First-principles data

orthorhombic Ge<sub>3</sub>HfO<sub>8</sub> (Immm) by MACE-MPA-0 (machine-learned potential) → lowest optical-branch frequency at the BZ center (negative for an imaginary mode) 83.16 cm-1
monoclinic Mg<sub>4</sub>PdZn (C2/m), -1% strain applied along the [010] axis by DFT-PBE → distance from palladium to the furthest atom in its first coordination sphere 2.764 angstrom